crystal & symmetry & theory & mean radius of the first coordination shell around the sulfur site [Å] \\
\hline
LuTaS4 & P2/c & DFT-r2SCAN & 2.396 \\
monoclinic As2S5 (arsenic(V) sulfide) & C2/m & rev-vdW-DF2 & 2.378 \\
monoclinic S5TiZr4 & C2/m & DFT-r2SCAN & 2.546 \\
ZnWS4 & C2/c & r2SCAN+rVV10 & 2.376 \\